Relaxed structures from a DFT study of Fe on Si's site in SiGe (F-43m); an ordered alloy

They can include metastable forms, forms that only their symmetry keeps from distorting, and reference structures, such as a clean host or a free molecule. Many lattices were held, and may come from another functional. Learned potentials proposed many of the starting structures, and made any amorphous part.

A supercell with the defect (1 Fe, 108 Ge and 107 Si atoms, charge -1, net moment 5 μB), relaxed in HSE06:
216
Lattice="-0.0001 0 -16.6403 16.6402 0 0.0001 0 -16.6402 0" pbc="T T T"
Ge 16.623 -16.623 -16.626
Ge 2.786 -2.786 -16.627
Si 6.927 -15.259 -15.259
Si 12.482 -15.253 -15.253
Si 4.155 -12.485 -15.258
Si 9.706 -12.481 -15.253
Si 15.253 -12.482 -15.253
Si 1.387 -9.706 -15.254
Si 6.933 -9.707 -15.253
Si 12.481 -9.706 -15.253
Si 4.16 -6.932 -15.253
Si 9.707 -6.933 -15.253
Si 15.259 -6.927 -15.259
Si 6.932 -4.16 -15.253
Si 12.485 -4.156 -15.258
Si 9.706 -1.387 -15.254
Si 1.367 -15.249 -15.249
Si 1.409 -4.165 -15.249
Si 4.164 -1.409 -15.249
Si 15.249 -1.368 -15.249
Ge 0.007 -13.855 -13.853
Ge 5.545 -13.869 -13.869
Ge 11.094 -13.868 -13.867
Ge 2.774 -11.094 -13.868
Ge 8.319 -11.095 -13.867
Ge 13.868 -11.094 -13.867
Ge 0 -8.318 -13.868
Ge 5.545 -8.319 -13.868
Ge 11.095 -8.319 -13.867
Ge 2.767 -5.56 -13.854
Ge 8.319 -5.546 -13.868
Ge 13.869 -5.545 -13.869
Ge 0.004 -2.772 -13.883
Ge 5.56 -2.767 -13.854
Ge 11.094 -2.774 -13.868
Ge 2.772 -0.004 -13.883
Ge 8.318 0 -13.868
Ge 13.855 -0.007 -13.853
Si 4.155 -15.259 -12.486
Si 9.706 -15.254 -12.481
Si 15.253 -15.253 -12.481
Si 1.387 -12.472 -12.472
Si 6.932 -12.482 -12.482
Si 12.481 -12.481 -12.48
Si 4.16 -9.707 -12.481
Si 9.707 -9.707 -12.48
Si 15.254 -9.706 -12.481
Si 1.387 -6.942 -12.472
Si 6.932 -6.933 -12.481
Si 12.482 -6.932 -12.482
Si 4.16 -4.16 -12.482
Si 9.707 -4.16 -12.481
Si 15.259 -4.155 -12.486
Si 1.387 -1.387 -12.487
Si 6.942 -1.387 -12.472
Si 12.471 -1.387 -12.472
Ge 2.774 -13.868 -11.095
Ge 8.319 -13.867 -11.095
Ge 13.868 -13.868 -11.093
Ge -0.001 -11.09 -11.089
Ge 5.547 -11.095 -11.095
Ge 11.094 -11.094 -11.094
Ge 2.774 -8.324 -11.09
Ge 8.319 -8.319 -11.094
Ge 13.867 -8.319 -11.095
Ge 0 -5.546 -11.095
Ge 5.545 -5.546 -11.094
Ge 11.095 -5.547 -11.095
Ge 2.772 -2.772 -11.096
Ge 8.324 -2.774 -11.09
Ge 13.868 -2.774 -11.095
Ge 0.001 -0.001 -11.095
Ge 5.546 0 -11.095
Ge 11.089 0.001 -11.089
Si 1.387 -15.254 -9.707
Si 6.933 -15.254 -9.708
Si 12.481 -15.254 -9.706
Si 4.16 -12.481 -9.707
Si 9.707 -12.481 -9.706
Si 15.254 -12.481 -9.706
Si 1.387 -9.707 -9.707
Si 6.933 -9.707 -9.707
Si 12.481 -9.707 -9.707
Si 4.16 -6.933 -9.707
Si 9.707 -6.933 -9.707
Si 15.254 -6.933 -9.708
Si 1.387 -4.159 -9.707
Si 6.933 -4.16 -9.707
Si 12.481 -4.16 -9.707
Si 4.159 -1.387 -9.707
Si 9.707 -1.387 -9.707
Si 15.254 -1.387 -9.707
Ge 0 -13.868 -8.318
Ge 5.546 -13.868 -8.32
Ge 11.095 -13.867 -8.318
Ge 2.774 -11.089 -8.325
Ge 8.32 -11.094 -8.319
Ge 13.867 -11.095 -8.318
Ge -0.001 -8.324 -8.324
Ge 5.547 -8.319 -8.319
Ge 11.094 -8.32 -8.32
Ge 2.774 -5.546 -8.319
Ge 8.319 -5.547 -8.319
Ge 13.868 -5.546 -8.32
Ge 0.001 -2.773 -8.318
Ge 5.546 -2.774 -8.319
Ge 11.089 -2.774 -8.324
Ge 2.773 -0.001 -8.318
Ge 8.324 0.001 -8.324
Ge 13.868 0 -8.318
Si 4.161 -15.253 -6.932
Si 9.708 -15.254 -6.933
Si 15.259 -15.259 -6.927
Si 1.387 -12.471 -6.943
Si 6.933 -12.481 -6.933
Si 12.482 -12.483 -6.931
Si 4.16 -9.706 -6.933
Si 9.707 -9.707 -6.933
Si 15.254 -9.708 -6.932
Si 1.387 -6.942 -6.942
Si 6.932 -6.932 -6.932
Si 12.481 -6.933 -6.933
Si 4.155 -4.156 -6.928
Si 9.706 -4.16 -6.933
Si 15.253 -4.161 -6.931
Si 1.387 -1.387 -6.928
Si 6.942 -1.387 -6.942
Si 12.471 -1.387 -6.942
Ge 2.768 -13.853 -5.561
Ge 0.007 -5.56 -5.559
Ge 13.853 -2.768 -5.56
Ge 5.56 -0.007 -5.559
Ge 8.321 -13.868 -5.546
Ge 13.87 -13.87 -5.544
Ge 0 -11.095 -5.545
Ge 5.546 -11.094 -5.546
Ge 11.095 -11.095 -5.546
Ge 2.774 -8.319 -5.545
Ge 8.319 -8.319 -5.547
Ge 13.867 -8.321 -5.546
Ge 5.545 -5.545 -5.544
Ge 11.094 -5.546 -5.546
Ge 2.771 -2.771 -5.532
Ge 8.319 -2.774 -5.545
Ge 0.003 -0.003 -5.531
Ge 11.095 0 -5.545
Si 6.933 -15.253 -4.16
Si 12.486 -15.259 -4.155
Si 1.407 -15.247 -4.166
Si 4.161 -12.482 -4.16
Si 9.708 -12.481 -4.16
Si 15.259 -12.486 -4.154
Si 1.387 -9.707 -4.159
Si 6.933 -9.706 -4.16
Si 12.481 -9.708 -4.16
Si 4.155 -6.927 -4.155
Si 9.706 -6.933 -4.16
Si 15.253 -6.933 -4.16
Si 1.368 -4.165 -4.165
Si 6.927 -4.155 -4.155
Si 12.482 -4.161 -4.16
Si 4.165 -1.368 -4.164
Si 9.707 -1.387 -4.159
Si 15.247 -1.406 -4.167
Ge 2.788 -16.623 -2.79
Ge 0.003 -13.883 -2.77
Ge 5.56 -13.855 -2.767
Ge 11.095 -13.868 -2.774
Ge 2.773 -11.096 -2.772
Ge 8.324 -11.089 -2.774
Ge 13.868 -11.095 -2.773
Ge 0.001 -8.318 -2.772
Ge 5.546 -8.318 -2.774
Ge 11.089 -8.324 -2.774
Ge 13.855 -5.56 -2.767
Ge 2.772 -5.53 -2.77
Ge 8.318 -5.546 -2.774
Ge 5.53 -2.772 -2.77
Ge 11.096 -2.773 -2.772
Ge 16.623 -2.788 -2.791
Ge 8.318 -0.002 -2.772
Ge 13.883 -0.003 -2.77
Si 9.707 -15.254 -1.386
Si 4.165 -15.249 -1.406
Si 15.247 -15.247 -1.367
Si 1.387 -12.486 -1.387
Si 6.942 -12.472 -1.386
Si 12.471 -12.471 -1.386
Si 4.159 -9.706 -1.387
Si 9.707 -9.707 -1.386
Si 15.254 -9.707 -1.386
Si 1.387 -6.927 -1.387
Si 6.942 -6.942 -1.386
Si 12.472 -6.942 -1.386
Si 4.165 -4.165 -1.365
Si 9.706 -4.159 -1.387
Si 15.249 -4.164 -1.406
Fe 1.384 -1.384 -1.391
Si 6.927 -1.387 -1.387
Si 12.486 -1.387 -1.386
Ge 2.771 -13.881 -0.002
Ge 8.319 -13.868 0.001
Ge 13.853 -13.853 -0.005
Ge 0.001 -11.096 0
Ge 5.546 -11.094 0.001
Ge 11.089 -11.089 0.001
Ge 2.772 -8.318 -0.001
Ge 8.324 -8.324 0.001
Ge 13.868 -8.319 0.001
Ge 5.56 -5.56 -0.006
Ge 0.004 -5.53 -0.002
Ge 11.094 -5.546 0.001
Ge 8.317 -2.772 -0.001
Ge 13.881 -2.771 -0.002
Ge 5.53 -0.004 -0.002
Ge 11.096 -0.001 -0.001
